Simulation summary

Crystal	System	Method	Remark	Change in the ferromagnetic slab's spin moment on coating [μB per molecule]
pristine (0001) facet of Co	ordered monolayer of the alcohol C10H5F17O (R-OH → RO* + ½ H2, R = 1H,1H,2H,2H-perfluorodecyl), 1-molecule cell, 3.17 molecules/nm²	BEEF-vdW on rev-vdW-DF2 geometries	not checked against measurements; uncertain by about 0.2 μB	0.1
pristine (111) facet of Ni	ordered monolayer of the sulfonic acid C12H26O3S (R-SO3H → RSO3* + ½ H2, R = dodecyl), 1-molecule cell, 4.81 molecules/nm²	BEEF-vdW on rev-vdW-DF2 geometries	not checked against measurements; uncertain by about 0.2 μB	0.2